Simulation summary

Within r²SCAN+rVV10 shifted to the HSE06 gap, monoclinic C$_{17}$H$_{13}$NO$_{2}$ (space group P2$_{1}$) is found to have an onset of direct absorption at 1 per μm of 2.79 eV, a calculated onset above band gap of 0.03 eV, an onset of direct absorption at 10 per μm of 2.88 eV, a direct absorption at 589 nm of 0.00 per μm and an efficiency of an ideal solar cell 0.5 μm thick by direct absorption of 6.8 %.
cubic RhMgSb (space group F$\bar{4}$3m) was studied in r2SCAN meta-GGA, where its mean Bader charge (Mg) equals 1.59 e, its mean Bader charge (Rh) equals -1.41 e and its mean Bader charge (Sb) equals -0.19 e.
Mg6NiFeO8 (space group Pmmm, No. 47) was studied in r²SCAN+U, where its mean Bader charge (Mg) equals 1.75 e, its mean Bader charge (Ni) equals 1.24 e, its mean Bader charge (Fe) equals 1.39 e and its mean Bader charge (O) equals -1.64 e.
Within r²SCAN+U, monoclinic PuRb$_{2}$I$_{4}$Cl$_{2}$ (space group C2/m) is found to have a band centre from the valence band top (filled shells, I 5p) of -1.10 eV, an electrons per atom (filled shells, Cl 3p) of 5.4 and a band centre from the valence band top (filled shells, Cl 3p) of -2.28 eV.
Within r2SCAN meta-GGA, orthorhombic PdLa$_{5}$Ge$_{2}$ (space group Pbam) is found to have a width of hyperbolic range of 0.00 eV and a mean interband ε2 from 800 to 2500 nm of 35.
hexagonal Au$_{2}$Th (space group P6/mmm) was studied in r2SCAN meta-GGA, where its electrons per atom (filled shells, Th 6d) equals 3.0, its band centre from the Fermi level (filled shells, Th 6d) equals -2.72 eV, its electrons per atom (filled shells, Th 5f) equals 0.5, its band centre from the Fermi level (filled shells, Th 5f) equals -2.15 eV, its electrons per atom (filled shells, Au 5d) equals 9.5 and its band centre from the Fermi level (filled shells, Au 5d) equals -4.90 eV.
Within r2SCAN meta-GGA, CaLaSi4 (space group I-4m2) is found to have an electrons per atom (filled shells, La 5d) of 2.4, a band centre from the Fermi level (filled shells, La 5d) of -2.84 eV, an electrons per atom (filled shells, La 4f) of 0.2, a band centre from the Fermi level (filled shells, La 4f) of -1.65 eV, an electrons per atom (filled shells, Si 3p) of 3.0 and a band centre from the Fermi level (filled shells, Si 3p) of -3.80 eV.
Within r²SCAN+rVV10, rhombohedral Fr$_{2}$HCl (space group R$\bar{3}$m) is found to have a hole mass (in the ab plane) of 4.7 m_e and a hole mass (along c) of 9.8 m_e.
Within r2SCAN meta-GGA, Y4SnGe2 (space group I-42d) is found to have an interband ε2 (3 eV) of 11 and an interband ε2 (5 eV) of 7.8.
Within r2SCAN meta-GGA, orthorhombic AuYGe (space group Imm2) is found to have a nearest neighbours (Au–Ge) of 2.56 Å, a nearest neighbours (Y–Ge) of 3.06 Å and a nearest neighbours (Y–Au) of 3.08 Å.
Within r²SCAN+rVV10 shifted to the HSE06 gap, orthorhombic La$_{2}$TeS$_{2}$ (space group Immm) is found to have a refractive index at 589 nm (along a) of 2.70, a refractive index at 589 nm (along b) of 2.39 and a refractive index at 589 nm (along c) of 2.56.
cubic IrCaLiH$_{6}$ (space group F$\bar{4}$3m) was studied in r2SCAN meta-GGA, where its energy above hull equals 0.0 meV/atom, its cohesive energy equals 3.40 eV/atom, its density equals 4.75 g/cm³ and its formation energy with spin-orbit coupling equals -0.646 eV/atom.
tetragonal Co$_{5}$Ti$_{2}$SiB$_{2}$ (space group P4/mbm) was studied in r2SCAN meta-GGA, where its states at the Fermi level equals 0.41 per eV per atom.
orthorhombic SnAu$_{2}$Sr (space group Pnma) was studied in r2SCAN meta-GGA, where its states at Fermi level with spin-orbit coupling equals 0.34 per eV per atom.
Within r2SCAN meta-GGA, tetragonal WFe$_{2}$Si (space group P4/mmm) is found to have an absorption of a small sphere in water (400 to 700 nm) of 12 μm²/μm³ and an absorption of a small sphere in water (700 to 1350 nm) of 3.9 μm²/μm³.
Within r²SCAN+U+rVV10, monoclinic CoTl$_{2}$Cl$_{4}$ (space group P2$_{1}$/m) is found to have a formation energy of -1.11 eV/atom.